Calculated properties

| crystal | space group | system | method | remark | result |
|---|---|---|---|---|---|
| MgO | Fm-3m | Ga on Mg's site, charge 0, spin 1/2, about Oh symmetry, nucleus: Mg with 6 O at 2.10 to 2.11 Å, 2.99 Å from the atom with the most spin, mean of 12 alike | r²SCAN on HSE06 geometries | this charge is never the stable one; the isotropic part lacks core polarization | ²⁵Mg isotropic hyperfine coupling constant -0.90 MHz; b(²⁵Mg) = (A∥ − a)/2 -0.08 MHz |
| C (carbon) | Fd-3m | Ge-Mg pair (Ge_C–Mg_C), spin magnetic moments of 0 and 1 μB in charge states 0 and -1, respectively | HISS | it has rearranged away from the named sites; this method missed its lab check | E(0/1-) - E_VBM 4.93 eV; E_CBM - E(0/1-) 1.09 eV |
| amorphous In-Ga-Zn oxide (In:Ga:Zn = 1:3:6) | - | In atom (with a share of the trapped electrons; neighbours O at 2.12, 2.42 and 2.55 Å; H at 1.90 Å; nearest metal Ga at 2.74 Å; 1.69 Å from the defect) at an O vacancy with one H 2.4 Å away (charge -1; as H on metal; the missing O was bonded to 2 In, 1 Ga and 1 Zn; the metals nearest to the vacant site are In at 1.7 Å, Ga at 1.9 Å, Zn at 2.3 Å, In at 2.6 Å and Zn at 3.4 Å) | HSE06 on r²SCAN geometries | such values missed their lab check, which had only other elements; a learned potential made the glass; it may ionize in a larger cell; metals trap two of the electrons, and in HSE06 such forms are almost never as stable as charge +1; the sign means little, as η is near 1 | C_Q (e²qQ/h) of ¹¹⁵In -355 MHz; electric field gradient asymmetry parameter 0.89 |
| adsorbate-free Ni(111) surface | - | ordered monolayer of the sulfonic acid C4H10O3S (R-SO3H → RSO3* + ½ H2, R = butyl), molecular coverage 3.21 nm⁻², 1 per periodic cell | BEEF-vdW on rev-vdW-DF2 geometries | not checked against measurements; uncertain by about 0.2 μB | spin moment change Δm_s of the FM slab on coating 0.2 μB per molecule |
| GeO2 glass | - | reaction Ge-O + HCl → Ge-Cl + H-O of one molecule with one Ge-O bond, at the TS for cleavage of one typical Ge–O bond (length 1.75 Å, Ge–O–Ge angle 126°, Ge center bound to 4 O, departing O to 2 Ge) | r²SCAN+rVV10 | a learned potential made the glass; the highest of 2 saddles | imaginary wavenumber ν̃‡ with the spectator glass atoms fixed 202 cm-1; distance between the attacked Ge and the leaving O 1.89 Å; Ge–Cl distance (attacked atom to the molecule's Cl) 2.56 Å; Cl(molecule)–H(transferred) distance 1.68 Å; distance of the transferred hydrogen atom from the leaving oxygen atom 1.11 Å |
| an extra Ir atom in amorphous LaAlO3 | - | charge +1, Fermi level at mid-gap, mean over cells' lowest sites | DD-PBE0 on r²SCAN geometries | not checked against measurements; a learned potential made the glass | E_sol vs. isolated Ir atom -3.87 eV |
| reaction Ti(CH3)2Cp2(g) + 1/2 Si2H6(g) → TiSi(s) + 16/7 CpH(g) + 3/2 H2(g) + 4/7 CH4(g) | - | - | CCSD(T) with measured sublimation enthalpies and rev-vdW-DF2's formation energy of the solid | - | ΔH_rxn(298 K) 0.41 eV |
| reaction Ru(C2H5)Cp(CO)2* + O* → Ru(CH3CH)Cp(CO)2* + OH* on Ru(10-15) precovered with 5.9 O per nm² | - | slab area 1.69 × 10⁻¹⁴ cm² per cell | RPBE//rev-vdW-DF2 | the layer rearranges into a higher form than its reference, and a lower one may exist; the search may have missed a lower arrangement of the layer | activation energy relative to the separately adsorbed reactants 1.56 eV |
| monoclinic zirconium dioxide | P21/c | Si-vacancy pair (Si_Zr–V_O), charge -1, spin 1/2, on the O site with 3 Zr at a mean 2.09 Å, about C1 symmetry, nucleus: Zr with 6 O at 2.03 to 2.31 Å and 1 Si at 2.77 Å, 2.77 Å from the atom with the most spin | DD-PBE0 on HSE06 geometries | - | e²qQ/h (⁹¹Zr) -31.9 MHz; net unpaired spin inside the atomic Voronoi polyhedron 0.183 electrons |
| substitutional Ga on an Hf site near the amorphous HfO2/amorphous InGaZnO4 interface | - | 0.6 Å into the amorphous HfO2 from interface 2, at a site bonded to 8 O, Fermi level at the VBM of amorphous InGaZnO4, against α-Ga and hcp Hf | r2SCAN | one site in one model; not checked against measurements | formation energy of the +1 charge state 6.63 eV; formation energy of the 0 charge state 7.24 eV; formation energy of the -1 charge state 7.97 eV |
| PtAl2 (platinum dialuminide) | Fm-3m | CaF2 prototype, tensile axis ∥ [210], all other σ_ij = 0 | r2SCAN | not checked against measurements; approximate; only a few wavevectors were tested | true stress at the onset of the first instability (elastic) 9.46 GPa; critical engineering tensile strain ε_c for the first lattice instability 8.3 % |
| initially clean Mo(110) with 3.6 Cl atoms added per nm² | - | recoil ejection of MoCl from the surface, kick along the outward normal to the group MoCl as a whole with ligands that it shared with its neighbours, which has 10 Mo-Mo and 2 Cl-Mo bonds to the surface and whose Mo lies 1.92 Å below the highest atom, 0.84 nm² cell at 0 K | r2SCAN | this method missed its lab check on differences between elements' cohesive energies | neutral MoCl removal energy at frozen geometry 8.55 eV |
| fifth transition state in the aqueous cleavage of the Si-N bond of Si(NH2)2F-NHSiH3 (a cluster model of silicon nitride) by HF2⁻ | - | 6 further explicit waters, etchant at 1 mol/L, associative path; at this point: Si-N breaks | B3LYP-D4/C-PCM | - | r(Si–N_leaving) 2.691 Å; imaginary-mode frequency ν_i (magnitude) 114 cm-1 |
| oxidative addition PtCl2(CO)(g) + SiHCl3(g) → PtH(SiCl3)Cl2(CO)(g) | - | - | PBE0-D3(BJ)//ωB97X-D3(BJ) | the same calculation in ωB97M-V missed its lab check on transition metals' reaction enthalpies; a species has a lower, rearranged form | reaction enthalpy ΔH_r (298 K) -116.9 kJ mol⁻¹ |
| wurtzite gallium nitride | P63mc | In-vacancy pair (In_Ga–V_Ga), spin magnetic moments of 1 and 0 μB in charge states -2 and -3, respectively | r²SCAN + one-dimensional multiphonon theory with HSE06 coupling | such values missed their lab check badly, and real capture can be far faster | electron capture cross section by direct multiphonon emission at 300 K for the defect in charge state -2 1.4e-19 cm² |
| Al(N(CH3)2)Cl* → AlCl* + N(CH3)2* on the Al-terminated D0_23-ZrAl3(110) surface | - | - | RPBE//rev-vdW-DF2 | this method puts whole depositions too far uphill | reaction energy E_rxn, non-interacting separate adsorbates 0.06 eV |
| N_O with added H near the a-Al2O3/a-InGaZn4O7 interface | - | distance from interface 1 into the amorphous Al2O3: 0.3 Å | TASK | one site in one model; the glass itself may hold the carrier; includes a wider rearrangement of the stack; the same calculation in HSE06 missed its lab check | +3/0 trap level above the valence band edge of amorphous InGaZn4O7 0.02 eV |
| HfO2/SiO2 on Si0.75Ge0.25(001) strained to Si | - | Si atom (bonded to 1 F at 1.68 Å, 1 O at 1.69 Å, 2 Si at 2.47 to 2.61 Å and 1 Ge at 2.47 Å; bonded to the added F; 0.1 Å into the amorphous SiO2 from the Si0.75Ge0.25/SiO2 interface at the channel's upper face) at an O vacancy with added F (charge -1; 0.6 Å into the amorphous SiO2 from the Si0.75Ge0.25/SiO2 interface at the channel's upper face) in a stack | r²SCAN ΔSCF on HSE06 geometries | atoms' shifts narrowly missed their lab check; one small model of the interface; the alloy is an ordered stand-in; the frozen core made Si's shifts 12% too large in test molecules; includes this model's interface dipole | Si 2p core-level shift (CLS) from the mean binding energy inside the Si0.75Ge0.25 in the absence of the defect 1.35 eV |
| the aqueous oxidation of the Ge-H bond of GeH3-H by H2O2 with HCl | - | 3 further explicit waters, etchant at 1 mol/L, its parts already together, one-step oxidation | ωB97M-V/SMD//B3LYP-D4 | this method missed its lab check; probably too high, as this functional overestimates saddles with a long O-O bond | G(TS) − G(separated reactants) at 25 °C for forming Ge-O and H-O while breaking Ge-H and O-O 133.0 kJ mol⁻¹ |
| gaseous Rh(C2H4)2Br | - | - | ωB97X-D3(BJ) | - | dipole moment μ 4.95 D |
| gaseous Cr(C2Me2)(CO)4 | - | name: (2-butyne)tetracarbonylchromium | B2GP-PLYP-D3(BJ)//ωB97X-D3(BJ) | not checked against measurements; spin-contaminated | vertical electron affinity EA_v 0.23 eV; adiabatic EA 0.84 eV; VDE (anion) 1.27 eV |
| aqueous cleavage of the Si-Ge bond of SiH-Ge at a corner of a ten-atom cage cut from silicon and capped with H, as on a (111) face, with Si elsewhere (a cluster model of SiGe) by water | - | associative reaction in pure water with 3 more waters included explicitly | ωB97M-V/SMD//B3LYP-D4 | this method missed its lab check | Gibbs free energy of the reactant complex relative to the separated reactants at 25 °C 19.0 kJ mol⁻¹; ΔG(separated reactants → TS1) for Si-O formation with 2 H transfers at 25 °C 103.9 kJ mol⁻¹; ΔG of the first intermediate (adduct) vs. separated reactants at 25 °C 91.8 kJ mol⁻¹; Gibbs free energy of the second intermediate (bond cleaved, new group on the central atom) relative to the separated reactants at 25 °C 107.0 kJ mol⁻¹; free energy of the third transition state (2 hydrogen transfers) relative to the isolated reactants at 25 °C 111.6 kJ mol⁻¹; relative free energy of the product complex (PC) at 25 °C, with the sum of the isolated reactants set to zero -7.1 kJ mol⁻¹ |
| Ir (fcc) sigma-3 (111)[1-10] symmetric tilt grain boundary containing Co | - | Ir substitutional site, 2.2 Å off the boundary plane, 1 solute/0.77 nm² | r2SCAN | this method missed its lab check | segregation energy relative to a substitutional site in bulk Ir (negative = favorable segregation) -0.09 eV |
| planar-constrained layered hexagonal phase of AlN with 4.17% of the cations replaced by Si and 4.17% of the anions by C | - | fully relaxed Al46Si2C2N46 supercell, one special quasi-random structure | r2SCAN | not checked against measurements | E − E_wz 254.6 meV per formula unit |